Computed values

r2SCAN run on α-SnO (P4/nmm), started as Cmce (remark: doubtful: it includes the strain energy of another functional's geometry) finished: energy per atom referenced to the Cmc21 structure = -153.0 meV atom⁻¹
MACE-MPA-0+D3(BJ) (machine-learned potential) run on Al2O3 (R-3, #148) finished: energy per atom referenced to the Cmc21 structure = -52.73 meV atom⁻¹
r2SCAN run on BiPd (P63/mmc, #194) (remark: doubtful) finished: energy per atom referenced to the Cmc21 structure = -46.84 meV atom⁻¹
SCAN run on HBr (I4mm, #107) (remark: doubtful: it includes the strain energy of another functional's geometry) finished: energy per atom referenced to the Cmc21 structure = 33.21 meV atom⁻¹
PBE run on Na2NiO2 (Immm, #71) finished: energy per atom referenced to the Cmc21 structure = 1.76 meV atom⁻¹